RbBi2 in Fd-3m, r2SCAN structure | r²SCAN + SOC (remark: without dispersion, so weakly bound layers or chains may lie too far apart) | mean Fermi velocity: 8.79 ×10⁵ m/s
the reaction CHNC(CH3)NC* → CH3C(N)NC* + CH* on Al/Co-terminated CoAl(110) | harmonic transition-state theory on RPBE//rev-vdW-DF2 | log10 of the forward rate constant in s⁻¹ (200 °C): 1.0 | log10 of the forward rate constant in s⁻¹ (300 °C): 3.0 | log10 of the forward rate constant in s⁻¹ (400 °C): 4.4
two-atom system of uncharged Si and Mn in free space, lowest electronic state found, spin-unrestricted | scalar-relativistic r²SCAN (remark: spin-contaminated, so the true ground state's may differ) | net number of unpaired spins (1.1 Å apart): 1 | net number of unpaired spins (1.2 Å apart): 1 | net number of unpaired spins (1.6 Å apart): 3 | net number of unpaired spins (1.8 Å apart): 3 | net number of unpaired spins (2 Å apart): 3
an isolated pair of neutral Pd and Cs atoms, lowest electronic state found, relative to the separate atoms | scalar-relativistic CCSD(T) (remark: not checked against measurements) | interaction energy (1.2 Å apart): 112.0 eV | interaction energy (1.3 Å apart): 70.86 eV | interaction energy (1.4 Å apart): 44.87 eV | interaction energy (1.5 Å apart): 28.19 eV | interaction energy (1.6 Å apart): 17.37 eV | interaction energy (1.8 Å apart): 5.761 eV
elementary step *NH3 + *Cl → *NH2 + *HCl on the Si-terminated RhSi(011) surface (MnP structure, b < a < c) | optB88-vdW//rev-vdW-DF2 (remark: not checked against measurements) | reaction energy (each species adsorbed separately): 1.25 eV
ring-opening step cyclo[CCCH(O)CHCH]* -> CHCHCCCHO* on the Mo(321) surface | harmonic transition-state theory on optB88-vdW//rev-vdW-DF2 (remark: the same calculation in rev-vdW-DF2 missed its lab check on barriers) | log10 of the forward rate constant in s⁻¹ (200 °C): 9.0 | log10 of the forward rate constant in s⁻¹ (300 °C): 9.7 | log10 of the forward rate constant in s⁻¹ (400 °C): 10.3 | log10 of the backward rate constant in s⁻¹ (300 °C): 5.3
gas-phase dissociative electron attachment e⁻ + TeCl(OMe) → Te(OMe) + Cl⁻ | r²SCAN-D4//ωB97X-D3(BJ) (remark: not checked against measurements) | thermochemical threshold energy at 0 K: -0.81 eV
amorphous Al2O3 surface with an OH density of 7.2 nm⁻², reaction O-H* + Mo(PhEt)2 → O-Mo(PhEt)(PhEt·H)* (Mo(PhEt)2 = bis(ethylbenzene)molybdenum) at a full inhibitor layer of (dimethylamino)trimethylsilane (bound by SiMe3(NMe2) + H* → SiC3H9* + C2H7N; 2.7 per nm²), less one molecule per cell,, 1.11 nm² cell | HSE06-D3(BJ)//r²SCAN+rVV10 (remark: not checked against measurements; crowded by its periodic images; one patch of a glass that a learned potential made; the slab has a lower form) | activation barrier (from the adsorbed state): 1.98 eV
dissociative electron ionisation of an isolated InF2 molecule into InF⁺, atomic fluorine and 2 outgoing electrons | PBE0-D3(BJ)//ωB97X-D3(BJ) (remark: not checked against measurements) | thermochemical threshold energy at 0 K: 12.44 eV
theta-tantalum nitride in P-6m2 | DFT (PBEsol) (remark: not checked against measurements) | squared Drude plasma energy (along a): 1.28 eV² | squared Drude plasma energy (along c): 0.859 eV²
the (10-11)[1-210] symmetric tilt grain boundary in AlB2-type TiB2 | DFT (PBEsol) (remark: not checked against measurements) | work of separation: 3.98 J/m²
dissociative electron ionisation of an isolated SbCl2I molecule into SbClI⁺, atomic chlorine and 2 outgoing electrons | B2GP-PLYP-D3(BJ)//ωB97X-D3(BJ) (remark: not checked against measurements) | thermochemical threshold energy at 0 K: 11.21 eV
substitutional nitrogen impurity (N_O) in amorphous InGaZnO4, at an O site originally bonded to In at 2.05 Å, In at 2.06 Å, In at 2.12 Å | DD-PBE0 (remark: a learned potential made the glass; not checked against measurements, and a related check on crystals missed; one site in one model) | reaction energy of filling the O vacancy (negative if favourable) (from ½N2, charge 0 when empty and -1 when filled, Fermi level at the conduction band minimum): 0.31 eV | reaction energy of filling the O vacancy (negative if favourable) (from ½N2, charge +2 when empty and -1 when filled, Fermi level at the conduction band minimum): -0.31 eV
gas-phase reaction BEtCl2 → BCl2 + Et | PBE0-D3(BJ) | B-C distance to the leaving ligand in the reactant: 1.556 Å | total Wiberg-Mayer bond order to the leaving ligand: 1.02 | relaxed force constant of the bond that breaks: 384 N/m | Bader charge on the leaving ligand in the reactant: -0.60 e | electronic dissociation energy to unrelaxed fragments: 475 kJ/mol
layered hexagonal (held flat) AlN with Be on 4.17% of the cation sites and O on 4.17% of the anion sites, stress-free, one quasi-random Al46Be2N46O2 cell | r2SCAN meta-GGA (remark: the same calculation in HSE06 missed its lab check) | calculated band gap (counting any defect levels): 4.03 eV
Ti2P in P-62m, r2SCAN structure | DFT (PBEsol) | ballistic conductance per area (across the (0001) plane): 0.347 ×10¹⁵ S/m² | ballistic conductance per area (across the (10-10) plane): 0.359 ×10¹⁵ S/m² | ballistic conductance per area (across the (11-20) plane): 0.358 ×10¹⁵ S/m² | ballistic conductance per area (across the (10-11) plane): 0.358 ×10¹⁵ S/m²
HfZrO4 (HZO) in Pc, hafnium–oxygen divacancy (V_Hf–V_O), polar orthorhombic phase, Hf and Zr in alternate (001) planes, charge -3, spin 1/2, on the O site with 2 Hf and 1 Zr at a mean 2.11 Å, about C1 symmetry, nucleus: Zr with 7 O at 2.04 to 2.28 Å, 3.55 Å from the atom with the most spin | DD-PBE0 on HSE06 geometries (remark: not checked against measurements) | quadrupole coupling eQVzz/h of ⁹¹Zr: 22.0 MHz
clean InP(001)-2×4 with mixed dimers, reaction H2O(g) → OH* + H* (dissociative adsorption; OH goes to the In atom and H to the P atom) at the two atoms of one dimer (bare In and bare P), 2.77 nm² cell | HSE06-D3(BJ)//r²SCAN+rVV10 (remark: not checked against measurements) | adsorption energy before reaction (negative if bound): -0.56 eV | reaction energy (from the separated reactants to the product): -0.38 eV
clean wurtzite ZnO(10-10) surface, ligand transfer O* + Htfac → O-H* + tfac* (tfac = trifluoroacetylacetonate), which hands tfac to a top Zn atom (originally bonded to 3 O), 1.34 nm² cell | ωB97M-V//r²SCAN+rVV10 (remark: not checked against measurements; a higher saddle may lie on the way; a lower path may exist; the saddle covers only a later part of the step; the saddle may be that of another motion) | activation barrier (from the start of the path): 0.09 eV | transition-state energy (relative to the separated reactants): -1.92 eV | overall barrier (largest rise from any state to a later one): 0.09 eV
an NbOI2-type monolayer of NbOBr2, at +4% strain along the metal-oxygen chain axis with the other axis held, relaxed from a polar start | r²SCAN+rVV10 (remark: not checked against measurements) | valence band maximum relative to the vacuum above (at X): -5.932 eV | conduction band minimum relative to the vacuum above (at Y): -4.510 eV
fluorinated hexagonal La2O3(0001), with 15.0 F per nm² | r²SCAN on r²SCAN+rVV10 geometries (remark: one of several forms of this termination; the surface is metastable, as it has a lower form) | electronic dielectric constant (in the middle of a thin slab, along its normal): 4.2
interstitial oxygen in amorphous indium gallium zinc oxide (In:Ga:Zn = 3:1:1), at a site where it rests at charge 0 as a peroxide ion, with O bonded to Zn at 1.97 Å, Ga at 2.04 Å, and O bonded to In at 2.09 Å, In at 2.19 Å | HSE06 (relaxed in HSE06) (remark: a learned potential made the glass; not checked against measurements, and a related check on crystals missed; one site in one model) | transition level below conduction band (0/-1): -0.33 eV | transition level below conduction band (-1/-2): 1.13 eV | transition level above valence band (0/-2): 1.83 eV | transition level above valence band (0/-1): 2.57 eV | transition level above valence band (-1/-2): 1.10 eV
fragmentation of surface-bound SiCl2N(C(CH3)(NCH(CH3)2))(CH(CH3)2) into surface-bound SiClN(C(CH3)(NCH(CH3)2))(CH(CH3)2) and one Cl adatom on silicon-terminated CoSi2(111) | r²SCAN+rVV10//rev-vdW-DF2 (remark: not checked against measurements) | reaction energy (each species adsorbed separately): -0.11 eV
two-atom system of uncharged Be and In in free space, lowest electronic state found, relative to the separate atoms | scalar-relativistic ωB97M-V (remark: not checked against measurements) | interaction energy (0.125 Å apart): 8974.6 eV | interaction energy (0.15 Å apart): 6532.3 eV | interaction energy (0.2 Å apart): 3880.3 eV | interaction energy (0.25 Å apart): 2475.7 eV | interaction energy (0.3 Å apart): 1635.2 eV | interaction energy (0.35 Å apart): 1118.9 eV